Computed values

| Compound | Space group | Case | Method | Remark | Result |
|---|---|---|---|---|---|
| nickel palladium silicide (NiPdSi2) | P21 | - | SCAN | doubtful: it includes the strain energy of another functional's geometry | E_f -0.35 eV/atom |
| Ta3VO10 | Pm | - | PET-OMAD-S+D3(BJ) (machine-learned potential) | - | lowest zone-centre optic mode frequency (negative when imaginary) -560.1 cm-1 |
| Sn2CGe | Pmn21 | at a pressure of 1 GPa | DFT (PBEsol) | - | longest Ge bond length in the first coordination shell 2.620 angstrom; volumetric change -1.246 % |
| SnSi7C8 | P3m1 | - | MACE-MPA-0 (machine-learned potential) | - | E_f -0.08 eV/atom |